DFT results

According to RPBE//rev-vdW-DF2, the formation of 2 H* from H2* on the Si-terminated (112) facet of tetragonal WSi2 initially covered by 9.6 H adatoms per nm² (A = 1.24 nm²) has an Ea from the adsorbed reactant of 1.48 eV, a transition-state energy relative to the gas-phase reactant of 1.51 eV and a transition-state destabilisation relative to the clean surface, both energies referenced to the gas (positive = less stable) of 0.76 eV. According to r2SCAN+rVV10//rev-vdW-DF2, the reaction IrCp(CO)2* → Ir(cyclo[CCHCHCHCH])(CO)2* + H* on Ir(211) precovered with 7.7 NH per nm² (A = 1.82 nm²) (remark: the same calculation in rev-vdW-DF2 missed its lab check on clean surfaces' barriers) has an Ea from the adsorbed reactant of 0.63 eV, a transition-state energy relative to the gas-phase reactant of -2.78 eV and a transition-state destabilisation relative to the clean surface, both energies referenced to the gas (positive = less stable) of 2.03 eV. According to r2SCAN+rVV10//rev-vdW-DF2, the reaction AlH(CH3)2* → AlH(CH3)* + CH3* on Al/Sc-terminated Al3Sc(111) precovered with 2.5 acac per nm² (2.03 nm² cell, acac: acetylacetonate) (remark: the same calculation in rev-vdW-DF2 missed its lab check on clean surfaces' barriers) has an Ea from the adsorbed reactant of 0.39 eV, a reverse activation barrier from the separately adsorbed products of 1.05 eV and a transition-state energy relative to the gas-phase reactant of -0.88 eV. According to rev-vdW-DF2, loss of one Cl from adsorbed SiCl3OC(CH3)(CHC(CH3)(O)) to adsorbed SiCl2OC(CH3)(CHC(CH3)(O)) plus adsorbed Cl on Ni/Si-terminated NiSi(010) in the b < a < c setting (remark: this method missed its lab check; a lower, chelated state may have been missed) has an Ea from the adsorbed reactant of 0.65 eV. At the RPBE//rev-vdW-DF2 level, the reaction SiH3Cl* → SiH3* + Cl* on Ru/Si-terminated CsCl-type RuSi(110) precovered with 2.1 tmm per nm² (0.97 nm² cell, tmm: trimethylenemethane) (remark: it may split as it lands; the barrier may be too high, as the path starts above the reactants' lowest state; the path may rise further; only an estimate, as no saddle converged) shows an Ea from the adsorbed reactant of 0.78 eV. According to RPBE//rev-vdW-DF2, the reaction HI* → H* + I* on Mo(110) precovered with 1.1 PhMe per nm² (A = 1.75 nm²) has an Ea from the adsorbed reactant of 0.05 eV and a reverse activation barrier from the separately adsorbed products of 2.51 eV. According to optB88-vdW//rev-vdW-DF2, the reaction Ti(C6H6)2* → Ti(cyclo[CCHCHCHCHCH])(C6H6)* + H* on Si-terminated C54-TiSi2(111) precovered with 3.9 N(CH3)2 per nm² (A = 1.82 nm²) (remark: the same calculation in rev-vdW-DF2 missed its lab check on clean surfaces' barriers; the surface itself rearranges; the layer rearranges into a higher form than its reference, and a lower one may exist; the search may have missed a lower arrangement of the layer) has an Ea from the adsorbed reactant of 1.76 eV and a transition-state energy relative to the gas-phase reactant of 1.04 eV. According to optB88-vdW//rev-vdW-DF2, the reaction Ni(cyclo[C(CHCH3)CHCHCHCH])(EtCp)* → Ni(EtCp)* + cyclo[C(CHCH3)CHCHCHCH]* on Al-terminated NiAl(100) (remark: the same calculation in rev-vdW-DF2 missed its lab check; a bond is so stretched that an adsorbate may be little more than its pieces) has an Ea from the adsorbed reactant of 0.62 eV. At the r2SCAN+rVV10//rev-vdW-DF2 level, the reaction AlHCl2* → AlCl2* + H* on Al-terminated D023-ZrAl3(110) (remark: the same calculation in rev-vdW-DF2 missed its lab check) shows an Ea from the adsorbed reactant of 0.37 eV and a transition-state energy relative to the gas-phase reactant of -1.97 eV. At the r2SCAN+rVV10//rev-vdW-DF2 level, CNH(ads) → NH(ads) + C(ads) on Pt(111) (remark: the same calculation in rev-vdW-DF2 missed its lab check; the saddle has no imaginary mode on a rigid slab; a much lower path may exist) shows an Ea from the adsorbed reactant of 1.63 eV. At the rev-vdW-DF2 level, acac loss from adsorbed Ru(acac)2(CO)2, giving Ru(acac)(CO)2* and acac*, over Ru(10-15) at a precoverage of 5.9 O atoms per nm² (1.69 nm² cell, acac: acetylacetonate) (remark: this method missed its lab check on clean surfaces' barriers; the layer rearranges into a higher form than its reference, and a lower one may exist; the search may have missed a lower arrangement of the layer; DFT didn't follow the whole path) shows an Ea from the adsorbed reactant of 1.17 eV and a transition-state energy relative to the gas-phase reactant of -0.82 eV. At the optB88-vdW//rev-vdW-DF2 level, the reaction Rh(C2H4)2(Cp)* → Rh(C2H4)2* + (Cp)* on Rh(211) precovered with 7.9 NH per nm² (1.78 nm² cell) (remark: the same calculation in rev-vdW-DF2 missed its lab check on clean surfaces' barriers) shows an Ea from the adsorbed reactant of 1.09 eV. At the r2SCAN+rVV10//rev-vdW-DF2 level, the MoOBr2–O bond-breaking step MoO2Br2* → MoOBr2* + O* on Si-terminated t-MoSi2(112) with 6.5 CH3 nm⁻² preadsorbed (A = 1.24 nm²) (remark: the same calculation in rev-vdW-DF2 missed its lab check on clean surfaces' barriers; the surface itself rearranges; the layer rearranges into a higher form than its reference, and a lower one may exist; it may split as it lands; the layer has a lower arrangement that the search missed; the saddle has no imaginary mode on a rigid slab; may include a further rebuilding of the surface) shows an Ea from the adsorbed reactant of 0.21 eV. At the optB88-vdW//rev-vdW-DF2 level, the reaction cyclo[C(CH)CHCHCHCH]* → cyclo[CCHCHCHCH]* + CH* on Si-terminated HfSi(210) (axes b < c < a) (remark: the same calculation in rev-vdW-DF2 missed its lab check) shows an Ea from the adsorbed reactant of 1.63 eV. At the RPBE//rev-vdW-DF2 level, the reaction Mo(cyclo[CCHCHCHCH])(Cp)* → Mo(Cp)* + cyclo[CCHCHCHCH]* on Si-terminated Mo5Si3(110) shows an Ea from the adsorbed reactant of 1.11 eV. According to rev-vdW-DF2, the reaction Al(N(CH3)2)2* → Al(N(CH3)2)* + N(CH3)2* on Al-terminated θ-CuAl2(001) precovered with 13.7 O per nm² (A = 1.46 nm²) (remark: this method missed its lab check on clean surfaces' barriers; the surface itself rearranges; the layer rearranges into a lower form than its reference; the layer has a lower arrangement that the search missed; the saddle has no imaginary mode on a rigid slab; counts from the reactant's rearranged layer; may include a further rebuilding of the surface) has an Ea from the adsorbed reactant of 0.18 eV. At the r2SCAN+rVV10//rev-vdW-DF2 level, the reaction CoCp2* → Co(Cp)* + (Cp)* on Co/Si-terminated CoSi(100) precovered with 5.1 CH3 per nm² (A = 1.56 nm²) (remark: the same calculation in rev-vdW-DF2 missed its lab check on clean surfaces' barriers; the energy of spin polarization is rev-vdW-DF2's; a lower path may have been missed; DFT didn't follow the whole path; the slab's lower magnetic state isn't used; may be off by tenths of an eV, from the treatment of spin) shows an Ea from the adsorbed reactant of 2.10 eV. According to r2SCAN+rVV10//rev-vdW-DF2, scission of surface-bound Hf(NH2)I3 into surface-bound HfI3 and NH2 on the Hf/N termination of HfN(100) (remark: the same calculation in rev-vdW-DF2 missed its lab check) has an Ea from the adsorbed reactant of 1.49 eV. According to rev-vdW-DF2, the reaction Ru(cyclo[CH2CHCHCHCHCH])(C6H6)* → Ru(C6H6)* + cyclo[CH2CHCHCHCHCH]* on Al/Ru-terminated RuAl(110) (remark: this method missed its lab check; an adsorbate's ring lies on the surface, and has nearly left its metal) has an Ea from the adsorbed reactant of 0.47 eV. According to r2SCAN+rVV10//rev-vdW-DF2, the reaction TiCpCl3* → Ti(cyclo[CCHCHCHCH])Cl3* + H* on Al-terminated γ-TiAl(110) precovered with 6.6 H per nm² (A = 1.37 nm²) (remark: the same calculation in rev-vdW-DF2 missed its lab check on clean surfaces' barriers; the energy of spin polarization is rev-vdW-DF2's; the layer rearranges into a lower form than its reference; the layer has a lower arrangement that the search missed; counts from the reactant's rearranged layer; the top may be too high, as its layer is in a higher form than the reactant's; the slab's lower magnetic state isn't used) has an Ea from the adsorbed reactant of 1.34 eV. At the rev-vdW-DF2 level, the reaction (Cp)* → cyclo[CCHCHCHCH]* + H* on Al-terminated Ni2Al3(10-11) (remark: this method missed its lab check; a much lower path may exist) shows an Ea from the adsorbed reactant of 1.57 eV. According to r2SCAN+rVV10//rev-vdW-DF2, the reaction Al(iPr-amd)Cl2* → Al(iPr-amd)Cl* + Cl* on Al/Cu-terminated η2-CuAl(001) (axes b < c < a) (iPr-amd: N,N'-diisopropylacetamidinate) (remark: the same calculation in rev-vdW-DF2 missed its lab check) has an Ea from the adsorbed reactant of 0.02 eV and a transition-state energy relative to the gas-phase reactant of -1.81 eV. According to r2SCAN+rVV10//rev-vdW-DF2, the reaction Zr(CH3)2Cp2* → Zr(CH2)(CH3)Cp2* + H* on Si-terminated ZrSi2(021) (axes c < a < b) (remark: the same calculation in rev-vdW-DF2 missed its lab check) has an Ea from the adsorbed reactant of 0.69 eV and a transition-state energy relative to the gas-phase reactant of -0.73 eV. At the RPBE//rev-vdW-DF2 level, the surface reaction SiCl4_ad → SiCl3_ad + Cl_ad on Si-terminated Mo3Si(110) in the presence of 11.8 coadsorbed N per nm² (A = 1.35 nm²) (remark: the surface itself rearranges; the layer rearranges into a lower form than its reference; the layer has a lower arrangement that the search missed; counts from the reactant's rearranged layer; may include a further rebuilding of the surface; the reactant is unbound in this method, so this means little) shows an Ea from the adsorbed reactant of 0.67 eV.